Calculated properties

Within DFT-r2SCAN, the (110) surface of barium gold germanide (Ba₃Au₂Ge₄) [C2/m, No. 12] (8.3 Å thick film) is found to have a surface energy per unit area of 0.65 J m-2.